{"compound": "amorphous multicomponent oxide with In, Ga and Zn cations in a mole ratio of 4:1:1", "system": "O atom (bonded to 2 In, 1 Ga and 1 Zn at 1.99 to 2.17 Å), pristine, quenched model 5", "method": "LAK on r2SCAN geometries", "remark": "such values missed their lab check; a learned potential made the glass; the sign means little, as η is near 1", "quadrupole coupling C_Q of ¹⁷O [MHz]": -1.90}
{"compound": "β-Si3N4(0001) with 6.0 NH2 and 6.0 NH per nm²", "system": "Fe atom (in C4FeO4; bonded to 4 C, and to N of the surface) of the adsorbed product of the step Fe(CO)5 → Fe(CO)4* + CO, coverage 0.67 per nm²", "method": "PBEsol ΔSCF on r2SCAN+rVV10 geometries", "remark": "not checked against measurements; the product may have lower forms; less sure, as electrons probably drifted into a level that the hole pulls down; less sure for a transition metal in a compound", "core-level Fe 2p3/2 binding-energy shift (relative to Fe bonded to 5 C in gaseous Fe(CO)5) [eV]": -3.06}
{"compound": "fluorinated monoclinic ZrO2(-111), with 18.0 F per nm²", "system": "reaction ZrCl2* + 2 F* → Zr vacancy + ZrF2Cl2(g) at a top Zr atom (originally bonded to 6 F; already out on the surface, 6.4 Å from its lattice site), in a rebuilt form of the surface, 1.33 nm² cell", "method": "RPBE//r2SCAN+rVV10", "remark": "not checked against measurements; the surface has many rebuilt forms, and lower ones may exist; the surface is metastable, as it has a lower form", "desorption energy of the etch product [eV]": 0.72}
{"compound": "monoclinic zirconia", "system": "vanadium atom occupying a Zr lattice site, charge 0, spin 1/2, about C1 symmetry, nucleus: O with 1 V at 1.76 Å and 2 Zr at 2.27 to 2.28 Å, 1.76 Å from the atom with the most spin", "method": "PBEsol on HSE06 geometries", "isotropic ¹⁷O hyperfine coupling a [MHz]": 4.96, "axial ¹⁷O hyperfine coupling b (A∥ = a + 2b) [MHz]": 3.15, "quadrupole coupling eQVzz/h of ¹⁷O [MHz]": -1.26, "net spin on the atom (in its Voronoi cell) [electrons]": -0.033}
{"compound": "the reaction SiHCl3* → SiHCl2* + Cl* on Si-terminated TaSi2(10-12) precovered with 7.9 CH3 per nm²", "system": "1.53 nm² cell", "method": "rev-vdW-DF2", "remark": "not checked against measurements; the surface itself rearranges; the layer rearranges into a higher form than its reference, and a lower one may exist; an adsorbed state may be short-lived; the layer has a lower arrangement that the search missed", "reaction energy (each species adsorbed separately) [eV]": -0.32}
{"compound": "α-cristobalite SiO2(101) with a single-silanol density of 4.9 nm⁻²", "system": "band of the bend of OH bonded to Hf and Si (one mode per cell) at the reacting site after the step O-H* + HfCp(NMe2)3 → O-Hf(NMe2)3* + CpH, simulation cell of 1.6 nm²", "method": "GGA-PBEsol", "remark": "not checked against measurements; the product may have lower forms", "infrared intensity (per cell, field normal to the surface) [km/mol]": 20}
{"compound": "aqueous cleavage of the Zn-O bond of Zn(OH)(H2O)2-OZn(OH)(H2O)2 (a cluster model of an oxide of In, Ga, Zn or Sn, such as IGZO or ITO) by NH2OH (by its O)", "system": "extra explicit waters: 3, etchant: 1 M, path: new group binds to the metal first", "method": "ωB97M-V/C-PCM//B3LYP-D4", "remark": "this method missed its lab check; includes the metal's uptake of water; the metal may hold too few waters; forms with a further bridge, which can be much lower, were left out", "Gibbs energy of the second transition state relative to the separated reactants (Zn-O breaks, 25 °C) [kJ/mol]": 15.2, "Gibbs energy of the product complex relative to the separated reactants (25 °C) [kJ/mol]": 3.7}
{"compound": "niobium trialuminide", "space_group": "I4/mmm", "system": "Cl trapped at a vacancy of Al, energetically most favorable Al site", "method": "r2SCAN+rVV10 on rescaled r2SCAN geometries", "remark": "not checked against measurements", "log10 of the vacancies per host atom needed to trap half of the Cl (100 °C)": -63.2, "log10 of the vacancies per host atom needed to trap half of the Cl (400 °C)": -35.1, "log10 of the vacancies per host atom needed to trap half of the Cl (800 °C)": -22.0}
{"compound": "4H-silicon carbide", "system": "As atom occupying a Si lattice site next to a N atom occupying a C lattice site (As_Si–N_C), energetically preferred configuration in each charge state", "method": "DD-r2SCAN", "remark": "not checked against measurements", "transition level above valence band (+1/0) [eV]": 1.97, "pressure coefficient of the transition level's height above the valence band (+1/0) [meV/GPa]": 15, "pressure coefficient of the transition level's depth below the conduction band (+1/0) [meV/GPa]": -12}
{"compound": "aqueous oxidation of the Si-H bond of SiH3-H by peracetic acid with HF", "system": "3 extra explicit H2O, preassociated etchant at 1 mol/L, concerted oxidation", "method": "DLPNO-CCSD(T)/CBS//B3LYP-D4 plus ωB97M-V/SMD solvation", "remark": "this method missed its lab check; the change with temperature is unreliable", "log10 of the Eyring rate per bond in s⁻¹ (80 °C, 1 mol/L of preassociated etchant)": -8.5}
{"compound": "monoclinic hafnium oxide", "space_group": "P21/c", "system": "Si atom occupying a Hf lattice site next to Cu in an interstitial position (Si_Hf–Cu_i), charge +2, spin 1/2, about C1 symmetry, nucleus: Hf with 7 O at 2.08 to 2.21 Å and 1 Cu at 2.74 Å, 2.74 Å from the atom with the most spin", "method": "r2SCAN on HSE06 geometries", "net spin on the atom (in its Voronoi cell) [electrons]": -0.005}
{"compound": "the aqueous cleavage of the Si-Ge bond of Si(GeH3)3-GeH3 (a cluster model of SiGe) by HF with H3O⁺", "system": "3 further explicit waters, etchant at 1 mol/L, its parts already together, direct path with no adduct", "method": "ωB97M-V/C-PCM//B3LYP-D4", "remark": "this method missed its lab check; ωB97M-V's barriers for Ge and SiGe are far above those from measured etch rates", "Gibbs energy barrier at 25 °C (largest rise from the reactants or any minimum reached first) [kJ/mol]": 176.4, "log10 of the Eyring rate per bond in s⁻¹ (25 °C, 1 mol/L of preassociated etchant)": -18.1}